First-principles data

We ran DFT-LDA on a CuInP2S6-type monolayer of CuBiP2S6 (relaxed from a polar start, dipole pointing up) (remark: the same calculation in r2SCAN+rVV10 missed its lab check; another form is lower than the polar one) and found that its height of the mobile cation above the layer's middle is 1.350 Å.